Simulation summary

LiV5Cl12 (C2/m) by r2SCAN+U+rVV10 -> unscreened plasma frequency 0.28 eV, Fermi velocity vF (rms) 0.48 ×10⁵ m/s, ρ0 × λ 354 ×10⁻¹⁶ Ω m², minimum unscreened plasma frequency 0.05 eV, largest principal plasma frequency 0.34 eV, ρλ product along the best axis 238 ×10⁻¹⁶ Ω m²